* Mg3SnSe4 (space group P4/mmm): r²SCAN energy of formation -1.13 eV/atom
* Sc2SiGe (space group Pm): rSCAN theoretical band gap 0.00 eV